Computed values

hybrid DFT (HSE06) run on BaCaSn, (001)-oriented slab, thickness of about 10 Å, with substitution of the outermost Ba by Mg finished: calculated E_g = 0.4 eV
PET-OMat-S (machine-learned potential) run on ZnInGaSe3Te (space group P1), neutral gallium-on-tellurium antisite defect, 35-site supercell, all Δμ = 0 relative to the elemental phases finished: ΔE_f = 1.8 eV
rVV10 run on Sn4PtS8Se2 (space group P3m1) finished: arithmetic mean of the Voigt and Reuss shear moduli = 21.27 GPa, E_VRH = 53.93 GPa, C11 = 120.6 GPa, C12 = 36.39 GPa, C13 = 20.24 GPa
DFT (r2SCAN) run on Fe6AlGe (space group P4/mmm), substitutional arsenic impurity at the germanium site, 1 in every 4 substituted finished: cell parameter a = 3.650 angstrom, c = 7.338 angstrom, average nearest-neighbor distance at the 12-coordinate dopant site = 2.593 angstrom, relative change in volume per atom = 0.572 %